Computed values

Task: estimate the PBE+U result for Li2Ba3V4O13 (space group I4/mmm).
Answer: formation energy -2.67 eV/atom

Q: What does PBE+D3(BJ) give for orthorhombic Cs2Pb2Cl3I3 (space group No. 47) (remark: doubtful: it includes the strain energy of another functional's geometry)?
A: The formation energy is -1.43 eV/atom.